DFT results

Crystal, Symmetry, Case, Functional, Result
L12 VRh3, -, -, DFT (PBEsol), "near-Fermi-level density of states (DOS, window half-width ≈ 0.4 eV) 0.740 states/eV per atom"
IrGe, Pnma, -, DFT (PBEsol), "near-Fermi-level density of states (DOS, window half-width ≈ 0.4 eV) 0.530 states/eV per atom"
YSc2Pd3, P4/mmm, -, r2SCAN-L, "near-Fermi-level density of states (DOS, window half-width ≈ 0.4 eV) 0.689 states/eV per atom"
Ti4CrWGa4, P4/m, -, DFT (PBEsol), "near-Fermi-level density of states (DOS, window half-width ≈ 0.4 eV) 0.670 states/eV per atom; spin polarisation near the Fermi level -18.80 %; maximum atom-resolved spin moment 2.564 Bohr magnetons"
ZrSnS2Se2, Cm, -, r2SCAN+rVV10, "near-Fermi-level density of states (DOS, window half-width ≈ 0.4 eV) 0.153 states/eV per atom"
1T-TaS2, P-3m1, -, DFT-LDA, "near-Fermi-level density of states (DOS, window half-width ≈ 0.4 eV) 0.433 states/eV per atom"
Hf2Ni8AgHg, P-4m2, (1+1) SL, DFT (PBEsol), "near-Fermi-level density of states (DOS, window half-width ≈ 0.4 eV) 0.717 states/eV per atom"
NbVC2, P4/mmm, (1+1) SL, HSE06 hybrid DFT, "near-Fermi-level density of states (DOS, window half-width ≈ 0.4 eV) 0.386 states/eV per atom"
Mg2LiY, P4/mmm, (1+1) SL, DFT (PBEsol), "near-Fermi-level density of states (DOS, window half-width ≈ 0.4 eV) 0.841 states/eV per atom; polycrystalline shear modulus in the Voigt-Reuss-Hill approximation 17.10 GPa; Young's modulus (Voigt–Reuss–Hill average) 43.79 GPa; isotropic Poisson ratio (VRH) 0.281; speed of sound (longitudinal, polycrystalline) 4.703 km/s; shear sound speed (polycrystalline) 2.598 km/s"
LaAuInGa2, Imm2, -, optPBE-vdW, "near-Fermi-level density of states (DOS, window half-width ≈ 0.4 eV) 0.335 states/eV per atom"
YNi2B2C, I4/mmm, -, r2SCAN+rVV10, "near-Fermi-level density of states (DOS, window half-width ≈ 0.4 eV) 0.413 states/eV per atom"
PdPtSe4, P2_1/c, (1+1) SL, DFT-LDA, "near-Fermi-level density of states (DOS, window half-width ≈ 0.4 eV) 0.582 states/eV per atom"
LiCu4In, F-43m, -, vdW-DF, "near-Fermi-level density of states (DOS, window half-width ≈ 0.4 eV) 0.409 states/eV per atom"
Ni3Pt, I4/mmm, -, HSE06 hybrid DFT, "near-Fermi-level density of states (DOS, window half-width ≈ 0.4 eV) 0.422 states/eV per atom; spin polarisation near the Fermi level -52.35 %; maximum atom-resolved spin moment 1.081 Bohr magnetons"
CrFeSi2, Fm-3m, -, DFT (PBEsol), "near-Fermi-level density of states (DOS, window half-width ≈ 0.4 eV) 1.037 states/eV per atom; spin polarisation near the Fermi level -40.22 %; maximum atom-resolved spin moment 0.823 Bohr magnetons; MAE (positive for easy axis) 0.000 meV per atom; MCA energy density (+ easy axis, − easy plane) 0.000 MJ/m³; orbital contribution to the magnetic moment of the most magnetic element 0.018 Bohr magnetons"
TiNb, P-3m1, (2+2) SL, MS-B86bl, "near-Fermi-level density of states (DOS, window half-width ≈ 0.4 eV) 1.343 states/eV per atom"
ScNiAl2, Cmcm, -, DFT (PBEsol), "near-Fermi-level density of states (DOS, window half-width ≈ 0.4 eV) 0.450 states/eV per atom"
Sr4Hg3Ga, Pmm2, -, rMS-RPBEl, "near-Fermi-level density of states (DOS, window half-width ≈ 0.4 eV) 0.813 states/eV per atom"
Nb3Te, Pm-3n, -, HSEsol, "near-Fermi-level density of states (DOS, window half-width ≈ 0.4 eV) 0.397 states/eV per atom"
B2 RuSi, -, -, HSE06 hybrid DFT, "near-Fermi-level density of states (DOS, window half-width ≈ 0.4 eV) 0.093 states/eV per atom"
Pd2AlSn, Pmc2_1, (1+1) SL, SOGGA11, "near-Fermi-level density of states (DOS, window half-width ≈ 0.4 eV) 0.270 states/eV per atom"
FeNiCo6Al4, Pmmm, 1 + 1 superlattice, DFT (PBEsol), "near-Fermi-level density of states (DOS, window half-width ≈ 0.4 eV) 0.689 states/eV per atom; spin polarisation near the Fermi level -31.28 %; maximum atom-resolved spin moment 2.700 Bohr magnetons"
AuAg2S2, I4/mmm, -, r2SCAN meta-GGA, "near-Fermi-level density of states (DOS, window half-width ≈ 0.4 eV) 0.208 states/eV per atom"
Ni2CuAuSn8, P4/mmm, (1+1) SL, DFT-LDA, "near-Fermi-level density of states (DOS, window half-width ≈ 0.4 eV) 0.437 states/eV per atom"